| Crystal | Method | Remark | 200 °C forward rate constant, log10(k/s⁻¹) | 300 °C forward rate constant, log10(k/s⁻¹) | 400 °C forward rate constant, log10(k/s⁻¹) | log10 of the backward rate constant in site⁻¹ s⁻¹ at 300 °C and unit coverages | log10 of the reaction probability per incident gas molecule at 300 °C |
|---|---|---|---|---|---|---|---|
| the reaction CH3OH* → CH3O* + H* on Ru(0001) | harmonic transition-state theory on optB88-vdW//rev-vdW-DF2 | the same calculation in rev-vdW-DF2 missed its lab check on barriers | 6.6 | 7.7 | 8.5 | 1.8 | -1.9 |